Computed values

crystal, space group, theory, remark, energy of mixing from WMoPt4 and CrMoPt4 in the P4/mmm structure [meV/atom]
CrWMo2Pt8, I4/mmm, BLYP, doubtful: it includes the strain energy of another functional's geometry, -25.87